{"compound": "dolomite-type MgCdC2O6", "system": "Ga(Mg) center, substituted fraction x = 1/4", "method": "r2SCAN", "lattice constant a [Å]": 4.793, "lattice constant c [Å]": 15.78, "mean distance from the doped site to its 6 nearest neighbours [Å]": 1.995, "change in volume per atom [%]": 1.422}
{"compound": "ordered TiGa0.5Al0.5", "space_group": "Cmmm", "method": "PBE", "density of states within about 0.4 eV of the Fermi level [states/eV per atom]": 0.826}
{"compound": "ordered Hf0.8Ti0.2C (100)", "space_group": "C2/m", "system": "film thickness 4.6 Å", "method": "PBEsol", "mean distance to the nearest neighbour [Å]": 2.117, "distance between the film's outermost nuclei [Å]": 3.334, "shortest distance between two atoms [Å]": 2.063}
{"compound": "Li3BS3", "space_group": "Pnma", "method": "PBE0", "calculated widest gap near the Fermi level [eV]": 4.889, "calculated gap between filled and empty levels [eV]": 4.889}
{"compound": "CoAgSi4 (11-20)", "space_group": "R-3m", "system": "film thickness 5.7 Å", "method": "PBEsol", "work function [eV]": 4.78}
{"compound": "Rh2CoNiAl4", "space_group": "P4/mmm", "method": "PET-OMat-S (machine-learned potential)", "volume [Å³/atom]": 12.8}
{"compound": "AlSb", "space_group": "F-43m", "system": "(110) surface, 15.2 Å film", "method": "HSE06", "electron affinity [eV]": 4.12, "lab value": "electron affinity = 3.65 eV (single crystal, (110) face, photoelectric threshold minus gap)"}
{"compound": "ZrSe2", "space_group": "P63/mmc", "system": "two-dimensional structure, number of layers: 3", "method": "PBE+D3(BJ)", "mean distance to the nearest neighbour [Å]": 2.707, "height between the outermost atoms [Å]": 16.15, "mean spacing of the layers [Å]": 6.382}